When MoHOCl2(ads) → MoOCl2(ads) + H(ads) on the Mo(110) surface is calculated with r²SCAN+rVV10//rev-vdW-DF2 (remark: the same calculation in rev-vdW-DF2 missed its lab check; a pose with a barely broken bond is lower; only an estimate, as no saddle converged), the Ea from the adsorbed reactant is 0.09 eV.

When CH2C(C)CH2(ads) → CH2C(C)CH(ads) + H(ads) on the Ru(10-11) surface is calculated with optB88-vdW//rev-vdW-DF2 (remark: the same calculation in rev-vdW-DF2 missed its lab check), the Ea from the adsorbed reactant is 0.66 eV.